Computed values

Compound & Space group & Functional & Density of states at the Fermi level with spin-orbit coupling [per eV per atom] \\
\hline
AuAs3Te4 & I4/mmm & r2SCAN+rVV10 & 0.44 \\